Calculated properties

Task: estimate the r2SCAN result for an In atom (bonded to 5 O at 2.05 to 2.38 Å) in low-density amorphous InGaZnO4 (5.24 g/cm³) (non-defective cell, melt-quench realization 8) (remark: such values missed their lab check, which had only other elements; a learned potential made the glass).
Answer: quadrupole coupling C_Q of ¹¹⁵In 142 MHz and field-gradient asymmetry η 0.35